Within LDA, Fe$_{6}$Co$_{3}$SiGe$_{2}$ (C2/m, no. 12) (remark: doubtful: it includes the strain energy of another functional's geometry) is found to have an alloy formation enthalpy from the P4/mmm parent compounds Fe$_{2}$CoGe and Fe$_{2}$CoSi of 7.125 meV atom⁻¹.